Calculated properties

| Compound | Case | Method | Substitution energy [eV] |
|---|---|---|---|
| chalcopyrite SnCdAs2 | Cd-site Bi (BiCd), 1 in 8 | SCAN+rVV10 | 1.85 |